compound & case & functional & remark & net Co gain per ALD cycle at a substrate temperature of 400 °C [atoms/nm²] & net Si gain per ALD cycle at a substrate temperature of 400 °C [atoms/nm²] \\
\hline
thermal ALD of CoSi2 on Si-terminated CoSi2(111) from Co(acac)3, then SiH4, then H2 & doses: 10 Pa for 2 s then 100 Pa for 10 s then 100 Pa for 10 s, with 5 s purges, acac: acetylacetonate & a mean-field microkinetic model on rev-vdW-DF2 (worse than guessing on published processes) & this model missed its lab check; growth from the precursor alone may be false; the model has no sink for the precursor's carbon, so any that stays limits growth; no growth of CoSi2; that may be false, as this functional puts deposition too far uphill & 0.11 & 0.21 \\
thermal ALD of CoSi on Co/Si-terminated CoSi(100) from Co(Me-amd)2, then SiCl4, then H2 & doses: 10 Pa for 2 s then 100 Pa for 10 s then 100 Pa for 10 s, with 5 s purges, Me-amd: N,N'-dimethylacetamidinate & a mean-field microkinetic model on rev-vdW-DF2 (worse than guessing on published processes) & this model missed its lab check; growth from the precursor alone may be false; the precursor already loosens a ligand as it lands; the model has no sink for the precursor's carbon, so any that stays limits growth; by-products leave only because the model's crowding weakens their binding; unlimited, CVD-like growth from an endless supply of gas, off the film's composition, with solid C favoured & 72000 & 1.8 \\